Computed values

| Crystal | System | Functional | Remark | ⁶⁷Zn C_Q [MHz] | η_Q |
|---|---|---|---|---|---|
| underdense amorphous InGaZnO4 of density 4.75 g/cm³ | Zn atom (bonded to 3 O at 1.87 to 1.91 Å), quenched, defect-free, sample ID 2 | r2SCAN | such values missed their lab check; a learned potential made the glass | 55.8 | 0.07 |